Simulation summary

AM05 predicts that a neutral Sb vacancy (next to 4 Al) in GaAl4As2Sb3 (P1, #1) (40 atoms per supercell) (remark: doubtful: the moment doesn't fit the electron count, so bands are partly filled on this k-mesh) has a net magnetic moment of the simulation cell (spin only) of 0.893 μB and a max. atomic spin moment ms of 0.083 μB.

DFT (r2SCAN) gives Si substituting for Bi in Ba2LuBiO6 (C2/m) (1 in 4) a net magnetic moment of the simulation cell (spin only) of 1 μB and a max. atomic spin moment ms of 0.203 μB.

DFT (r2SCAN) predicts that a Zn-on-Zr substitution in K2NiF4-type Ba2ZrO4 (substitution level 1/5) has a net magnetic moment of the simulation cell (spin only) of 2 μB and a max. atomic spin moment ms of 0.409 μB.

DFT-PBEsol gives an Au-on-Cd substitution (site 1 of 4) in Cd4Zn2S5Se (P3m1, #156) (substitution level 1/12) (remark: doubtful: the moment doesn't fit the electron count, so bands are partly filled on this k-mesh) a net magnetic moment of the simulation cell (spin only) of 0.556 μB and a max. atomic spin moment ms of 0.099 μB.

DFT (LDA) predicts that Al substituting for Ge (site 1 of 3) in CaGe3S4 (Pm) (8.33% Al) (remark: doubtful) has a net magnetic moment of the simulation cell (spin only) of 0.000 μB and a max. atomic spin moment ms of 0.000 μB.

DFT (LDA) gives a Nb-on-Y substitution in M-yttrium tantalate (substitution level 1/4) a net magnetic moment of the simulation cell (spin only) of 1.998 μB and a max. atomic spin moment ms of 1.354 μB.

DFT-PBEsol predicts that a Li-on-Ge substitution in Zr3GeO8 (I-42m, #121) (substitution level 1/4) has a net magnetic moment of the simulation cell (spin only) of 2.999 μB and a max. atomic spin moment ms of 0.276 μB.

r2SCAN+rVV10 predicts that a neutral N vacancy (site 2 of 2) in CoN2O2I (Pnma, #62) (48 atoms per supercell) has a net magnetic moment of the simulation cell (spin only) of 1 μB and a max. atomic spin moment ms of 1.126 μB.

DFT-PBEsol gives a N-on-O substitution (site 2 of 2) in Ca5CoO6 (C2/m, #12) (substitution level 1/18) a net magnetic moment of the simulation cell (spin only) of 10 μB and a max. atomic spin moment ms of 2.554 μB.

DFT (r2SCAN) gives a neutral Cu interstitial in ZnIrF6 (R-3, #148) (32 atoms per supercell) a net magnetic moment of the simulation cell (spin only) of 3 μB and a max. atomic spin moment ms of 0.523 μB.

rSCAN predicts that a Fe-on-Mg substitution in MgAl2O4 (magnesium aluminate) (I41/amd, #141) (substitution level 1/4) has a net magnetic moment of the simulation cell (spin only) of 4 μB and a max. atomic spin moment ms of 3.568 μB.

r2SCAN+SOC predicts that Fe substituting for Ti in Mg2TiO4 (P4122) (1 in 4) has a net magnetic moment of the simulation cell (spin only) of 2 μB, a max. atomic spin moment ms of 1.863 μB and a maximum absolute local orbital moment of 0.027 μB.